compound	case	functional	remark	result
amorphous In-Ga-Zn oxide (In:Ga:Zn = 2:3:1)	O atom (bonded to 2 In and 1 Ga; 3.63 Å from the defect) at an O vacancy with one H 2.5 Å away (charge -1; as H on metal; the missing O was bonded to 2 In, 1 Ga and 1 Zn; the metals nearest to the vacant site are In at 1.6 Å, Ga at 1.7 Å, Zn at 2.3 Å, In at 2.6 Å and In at 3.5 Å)	HSE06 on r2SCAN geometries	such values missed their lab check; a learned potential made the glass; metals trap two of the electrons, and in HSE06 such forms are almost never as stable as charge +1	nuclear quadrupole coupling constant C_Q of ¹⁷O 5.83 MHz
amorphous indium gallium zinc oxide with an atomic ratio of In:Ga:Zn = 2:1:1	O atom (bonded to 2 In and 1 Zn; to 3 In and 1 Zn without the defect; 3.37 Å from the defect) at an O vacancy (charge +2; the missing O was bonded to 1 In and 2 Ga; nearest metals Ga at 1.7 Å, Ga at 2.2 Å, In at 2.3 Å, Zn at 3.1 Å and In at 3.3 Å)	HSE06 on r2SCAN geometries	such values missed their lab check; a learned potential made the glass; includes a lasting rearrangement of the glass	nuclear quadrupole coupling constant C_Q of ¹⁷O 3.39 MHz
amorphous In-Ga-Zn oxide (In:Ga:Zn = 1:1:4)	O atom (bonded to 4 Zn; 3.03 Å from the defect) at an O vacancy (charge 0; the missing O was bonded to 4 Zn; nearest metals Zn at 1.6 Å, Zn at 1.7 Å, Zn at 1.8 Å, Zn at 1.8 Å and Ga at 3.5 Å)	DFT (r2SCAN)	such values missed their lab check; a learned potential made the glass	nuclear quadrupole coupling constant C_Q of ¹⁷O 3.21 MHz; electric-field-gradient (EFG) asymmetry η 0.44
amorphous ternary oxide containing indium and gallium in a mole ratio of 1 to 2	O atom (bonded to 3 In; 3.58 Å from the defect) at an O vacancy (charge +2; the missing O was bonded to 2 In and 2 Ga; nearest metals Ga at 2.3 Å, In at 2.4 Å, Ga at 2.4 Å, In at 2.4 Å and Ga at 3.3 Å)	LAK on r2SCAN geometries	such values missed their lab check; a learned potential made the glass	nuclear quadrupole coupling constant C_Q of ¹⁷O 5.49 MHz
amorphous Ga-Zn oxide (Ga:Zn = 1:2)	O atom (bonded to 4 Zn; to 1 Ga and 3 Zn without the defect; 2.36 Å from the defect) at an O vacancy with one H 3.9 Å away (charge -1; as H on metal; the missing O was bonded to 1 Ga and 3 Zn; the metals nearest to the vacant site are Zn at 1.5 Å, Zn at 1.6 Å, Zn at 1.8 Å, Zn at 2.0 Å and Zn at 3.3 Å)	HSE06 on r2SCAN geometries	such values missed their lab check; a learned potential made the glass; metals trap two of the electrons, and in HSE06 such forms are almost never as stable as charge +1	nuclear quadrupole coupling constant C_Q of ¹⁷O -1.66 MHz
amorphous ternary oxide containing indium and gallium in a mole ratio of 2 to 1	O atom (bonded to 3 In and 1 Ga; 2.59 Å from the defect) at an O vacancy (charge +2; the missing O was bonded to 1 In and 2 Ga; nearest metals Ga at 2.1 Å, In at 2.2 Å, Ga at 2.6 Å, Ga at 2.8 Å and In at 3.6 Å)	DFT (r2SCAN)	such values missed their lab check; a learned potential made the glass; includes a lasting rearrangement of the glass	nuclear quadrupole coupling constant C_Q of ¹⁷O 3.50 MHz; electric-field-gradient (EFG) asymmetry η 0.29
amorphous In2O3	O atom (bonded to 4 In; 2.78 Å from the defect) at interstitial H (charge +1; as a hydroxyl; nearest metals In at 2.4 Å, In at 2.7 Å, In at 2.7 Å, In at 2.8 Å and In at 2.8 Å)	HSE06 on r2SCAN geometries	such values missed their lab check; a learned potential made the glass	nuclear quadrupole coupling constant C_Q of ¹⁷O 3.64 MHz
amorphous ternary oxide containing indium and zinc in a mole ratio of 2 to 1	O atom (bonded to 4 In; to 3 In and 1 Zn without the defect; 3.12 Å from the defect) at interstitial H (charge -1; as H on metal; nearest metals Zn at 1.7 Å, In at 1.9 Å, In at 2.7 Å, In at 3.1 Å and In at 3.2 Å)	HSE06 on r2SCAN geometries	such values missed their lab check; a learned potential made the glass; usually not the lowest form at this charge	nuclear quadrupole coupling constant C_Q of ¹⁷O -2.81 MHz
amorphous In-Ga-Zn oxide (In:Ga:Zn = 2:1:3)	O atom (bonded to 3 In and 1 Ga at 1.94 to 2.52 Å), defect-free, quenched sample 5	DFT (r2SCAN)	such values missed their lab check; a learned potential made the glass	nuclear quadrupole coupling constant C_Q of ¹⁷O 3.22 MHz; electric-field-gradient (EFG) asymmetry η 0.48
amorphous indium gallium zinc oxide with an atomic ratio of In:Ga:Zn = 1:4:1	O atom (bonded to 2 Ga and 1 Zn; 2.71 Å from the defect) at an O vacancy holding one H (charge +1; as H on metal; the missing O was bonded to 3 Ga and 1 Zn; nearest metals Ga at 1.8 Å, Ga at 2.0 Å, Ga at 2.4 Å, Zn at 2.6 Å and Ga at 3.6 Å)	HSE06 on r2SCAN geometries	such values missed their lab check; a learned potential made the glass	nuclear quadrupole coupling constant C_Q of ¹⁷O 5.12 MHz
Ga2O3 in the amorphous state	O atom (bonded to 3 Ga; 2.25 Å from the defect) at an O vacancy (charge +2; the missing O was bonded to 3 Ga; nearest metals Ga at 1.9 Å, Ga at 2.2 Å, Ga at 2.9 Å, Ga at 3.0 Å and Ga at 3.2 Å)	LAK on r2SCAN geometries	such values missed their lab check; a learned potential made the glass; includes a lasting rearrangement of the glass	nuclear quadrupole coupling constant C_Q of ¹⁷O 5.36 MHz
amorphous indium gallium zinc oxide with an atomic ratio of In:Ga:Zn = 3:1:2	O atom (bonded to 3 In and 1 Ga; 3.07 Å from the defect) at an O vacancy holding one H (charge +1; as H on metal; the missing O was bonded to 1 In and 2 Zn; nearest metals Zn at 1.9 Å, Zn at 2.0 Å, In at 2.1 Å, In at 3.3 Å and Ga at 3.4 Å)	HSE06 on r2SCAN geometries	such values missed their lab check; a learned potential made the glass	nuclear quadrupole coupling constant C_Q of ¹⁷O 3.58 MHz
amorphous In-Ga-Zn oxide (In:Ga:Zn = 1:3:6)	O atom (bonded to 1 Ga and 3 Zn; 3.06 Å from the defect) at an O vacancy (charge 0; the missing O was bonded to 1 Ga and 2 Zn; nearest metals Zn at 1.3 Å, Ga at 1.6 Å, Ga at 2.8 Å, Zn at 2.9 Å and Zn at 3.4 Å)	DFT (r2SCAN)	such values missed their lab check; a learned potential made the glass; the sign means little, as η is near 1	nuclear quadrupole coupling constant C_Q of ¹⁷O 2.90 MHz; electric-field-gradient (EFG) asymmetry η 0.93
amorphous InGaZnO4 of low density (5.24 g/cm³)	O atom (bonded to 2 In and 1 Ga; to 2 In, 1 Ga and 1 Zn without the defect; 3.59 Å from the defect) at an O vacancy with one H 2.4 Å away (charge -1; as H on metal; the missing O was bonded to 1 Ga and 2 Zn; the metals nearest to the vacant site are Zn at 1.5 Å, Ga at 1.6 Å, Zn at 1.6 Å, Zn at 3.5 Å and Ga at 3.6 Å)	HSE06 on r2SCAN geometries	such values missed their lab check; a learned potential made the glass; metals trap two of the electrons, and in HSE06 such forms are almost never as stable as charge +1	nuclear quadrupole coupling constant C_Q of ¹⁷O 4.48 MHz
amorphous ternary oxide containing indium and zinc in a mole ratio of 1 to 3	O atom (bonded to 1 In and 4 Zn at 2.02 to 2.19 Å), quenched sample no. 5, free of defects	DFT (r2SCAN)	such values missed their lab check; a learned potential made the glass	nuclear quadrupole coupling constant C_Q of ¹⁷O -3.02 MHz; electric-field-gradient (EFG) asymmetry η 0.24
amorphous indium gallium zinc oxide with an atomic ratio of In:Ga:Zn = 5:1:6	O atom (bonded to 2 In and 1 Zn; to 3 In and 1 Zn without the defect; 2.70 Å from the defect) at an O vacancy (charge +2; the missing O was bonded to 2 In and 2 Zn; nearest metals Zn at 2.1 Å, In at 2.2 Å, In at 2.3 Å, Zn at 2.4 Å and Zn at 3.2 Å)	HSE06 on r2SCAN geometries	such values missed their lab check; a learned potential made the glass	nuclear quadrupole coupling constant C_Q of ¹⁷O 4.55 MHz
amorphous indium gallium zinc oxide with an atomic ratio of In:Ga:Zn = 2:1:2	O atom (bonded to 1 In, 1 Ga and 2 Zn at 1.87 to 2.26 Å), quenched sample no. 7, free of defects	HSE06 on r2SCAN geometries	such values missed their lab check; a learned potential made the glass	nuclear quadrupole coupling constant C_Q of ¹⁷O 1.79 MHz
amorphous ternary oxide containing indium and gallium in a mole ratio of 1 to 5	O atom (of a hydroxyl; neighbours Ga at 1.87 Å (which has 5 O), In at 2.19 Å (6 O); H at 1.040 Å; 1.04 Å from the defect) at interstitial H (charge +1; as a hydroxyl; nearest metals Ga at 2.3 Å, Ga at 2.5 Å, In at 2.5 Å, Ga at 2.6 Å and Ga at 3.0 Å)	DFT (r2SCAN)	such values missed their lab check; a learned potential made the glass; the sign means little, as η is near 1	nuclear quadrupole coupling constant C_Q of ¹⁷O -3.17 MHz; electric-field-gradient (EFG) asymmetry η 0.89
amorphous Ga-Zn oxide (Ga:Zn = 1:5)	O atom (of a hydroxyl; neighbours Zn at 2.07 Å (which has 5 O), Zn at 2.07 Å (5 O), Zn at 2.11 Å (4 O); H at 0.969 Å; 0.97 Å from the defect) at interstitial H (charge -1; as a hydroxyl; nearest metals Zn at 2.4 Å, Zn at 2.5 Å, Zn at 2.6 Å, Zn at 2.6 Å and Zn at 2.8 Å)	DFT (r2SCAN)	such values missed their lab check; a learned potential made the glass; it may ionize in a larger cell; metals trap two of the electrons, and in HSE06 such forms are almost never as stable as charge +1; includes a lasting rearrangement of the glass	nuclear quadrupole coupling constant C_Q of ¹⁷O -6.07 MHz; electric-field-gradient (EFG) asymmetry η 0.37
amorphous ternary oxide containing gallium and zinc in a mole ratio of 2 to 1	O atom (bonded to 2 Ga and 2 Zn; to 2 Ga and 1 Zn without the defect; 3.47 Å from the defect) at interstitial H (charge +1; as a hydroxyl; nearest metals Ga at 2.3 Å, Ga at 2.4 Å, Ga at 2.6 Å, Zn at 2.6 Å and Zn at 3.0 Å)	LAK on r2SCAN geometries	such values missed their lab check; a learned potential made the glass	nuclear quadrupole coupling constant C_Q of ¹⁷O -3.01 MHz
amorphous ternary oxide containing indium and zinc in a mole ratio of 1 to 2	O atom (bonded to 1 In and 3 Zn; 3.93 Å from the defect) at interstitial H (charge -1; as a hydroxyl; nearest metals Zn at 2.3 Å, In at 2.4 Å, Zn at 2.5 Å, Zn at 2.6 Å and In at 3.1 Å)	HSE06 on r2SCAN geometries	such values missed their lab check; a learned potential made the glass; it may ionize in a larger cell; metals trap two of the electrons, and in HSE06 such forms are almost never as stable as charge +1; includes a lasting rearrangement of the glass	nuclear quadrupole coupling constant C_Q of ¹⁷O -2.87 MHz
amorphous ternary oxide containing indium and gallium in a mole ratio of 3 to 1	O atom (bonded to 3 In; 1.71 Å from the defect) at an O vacancy holding two H (charge +2; as one H on metal and a hydroxyl; the missing O was bonded to 3 In and 1 Ga; nearest metals Ga at 2.0 Å, In at 2.1 Å, In at 2.2 Å, In at 2.4 Å and In at 3.6 Å)	DFT (r2SCAN)	such values missed their lab check; a learned potential made the glass	nuclear quadrupole coupling constant C_Q of ¹⁷O 4.08 MHz; electric-field-gradient (EFG) asymmetry η 0.59
amorphous Ga-Zn oxide (Ga:Zn = 1:1)	O atom (bonded to 1 Ga and 2 Zn; 3.80 Å from the defect) at interstitial H (charge +1; as a hydroxyl; nearest metals Zn at 2.4 Å, Zn at 2.4 Å, Zn at 2.6 Å, Ga at 2.7 Å and Zn at 2.7 Å)	HSE06 on r2SCAN geometries	such values missed their lab check; a learned potential made the glass; includes a lasting rearrangement of the glass	nuclear quadrupole coupling constant C_Q of ¹⁷O 4.90 MHz
amorphous ternary oxide containing indium and zinc in a mole ratio of 1 to 5	O atom (bonded to 3 Zn; to 4 Zn without the defect; 1.61 Å from the defect) at interstitial H (charge +1; as a hydroxyl; nearest metals Zn at 2.3 Å, Zn at 2.4 Å, Zn at 2.6 Å, Zn at 2.7 Å and Zn at 2.8 Å)	LAK on r2SCAN geometries	such values missed their lab check; a learned potential made the glass; includes a lasting rearrangement of the glass	nuclear quadrupole coupling constant C_Q of ¹⁷O 2.66 MHz